- single In adatom on Si(100)-(2×1), with one OH and one H on each dimer, and every OH on the same side of the row: GGA-PBEsol (remark: the same calculation in r2SCAN+rVV10 missed its lab check on metal adatoms) adsorption energy from the free atom (negative if bound) -1.722 eV, adsorption energy from the free atom, in one structure with a surface group's bond to H opened -0.963 eV